Calculated properties

β-Si3N4(0001) (NH2: 6.0 nm⁻², NH: 6.0 nm⁻²), band of the bend of NH bonded to two Si (mixed with the antisymmetric Si-N stretch of NH bonded to two Si; the higher in wavenumber of 2 such; one mode per cell) at the reacting site before the step N-H* + N-HfCl3* → (N)2HfCl2* + HCl (earlier: HfCl4 binds at N-H and loses Cl as HCl), cell area 1.5 nm²; GGA-PBEsol (remark: such values missed their lab check in r2SCAN+rVV10); harmonic wavenumber 1121 cm-1
hydroxylated α-Al2O3(0001), with 15.3 bridging OH per nm², band of the O-H stretch of weakly hydrogen-bonded OH bonded to two Al (one mode per cell) at the reacting site after the step O-SiMe3* + TiCl4 → O-TiCl3* + SiMe3Cl (earlier: SiMe3(NMe2) binds at O-H and loses NMe2 as HNMe2), 1.4 nm² cell; GGA-PBEsol (remark: such values missed their lab check in r2SCAN+rVV10; the product may have lower forms); harmonic wavenumber 3437 cm-1
α-cristobalite SiO2(101) with 4.9 single silanols per nm², band of the antisymmetric C-H stretch of CH3 bonded to Al (4 modes per cell) at the reacting site after the step O-SiMe3* + AlMe3 → O-AlMe2* + SiMe4 (earlier: SiMe3(NMe2) binds at O-H and loses NMe2 as HNMe2), 1.6 nm² cell; r2SCAN+rVV10 (remark: such values missed their lab check in r2SCAN+rVV10; the product may have lower forms); harmonic wavenumber (intensity-weighted mean) 3059 cm-1; anharmonic wavenumber (Morse estimate) 2931 cm-1; harmonic wavenumber with D in place of H 2260 cm-1
bare Ir(111), band of the rock of CH3 bonded to C (mixed with the wag of CH2 bonded to C and Zn; the 2nd highest in wavenumber of 3 such; one mode per cell) at the reacting site after the step ZnEt2 → ZnEt* + Et*, 1.0 nm² cell; GGA-PBEsol (remark: such values missed their lab check in r2SCAN+rVV10; the product may have lower forms); harmonic wavenumber 1094 cm-1